Computed values

Formula  Case  Functional  Remark  Result
single nickel atom in place of Si in the top plane of the Si/Ti-terminated C54 TiSi$_2$ (131) surface  a < b < c setting, Ni relaxes off-site  r²SCAN+rVV10 on rescaled rev-vdW-DF2 geometries  the same calculation in rev-vdW-DF2 missed its lab check on pure metals  E$_{sub}$ (Ni replacing Si, vs. solid Si and FM solid Ni) 0.83 eV; E$_{segr}$ from a like site at 4.6 Å depth to this site (negative if exothermic) -0.42 eV
Si-terminated TaSi$_2$(10-12) with one Si atom in the surface plane replaced by Zr  -  RPBE on rescaled rev-vdW-DF2 geometries  the same calculation in rev-vdW-DF2 missed its lab check on pure metals  substitution energy of Zr for Si relative to bulk Zr and bulk Si 0.86 eV; E$_{segr}$ from a like site at 4.2 Å depth to this site (negative if exothermic) -0.92 eV